| Compound | System | Method | Shortest bond length from Ce to the ligand's phenolic O [Å] | Longest bond length from Ce to the ligand's phenolic O [Å] | Ce–OH bond length [Å] |
|---|---|---|---|---|---|
| [Ce(C₆H₄O₂)₂(C₆H₅O₂)(OH)]³⁻ in aqueous solution | roughly octahedral, doublet, ligand bound by 5 phenolic O, protonated at phenolic O; ligand, in any protonation state: catecholate | B3LYP-D4/C-PCM with no outer waters | 2.407 | 2.471 | 2.326 |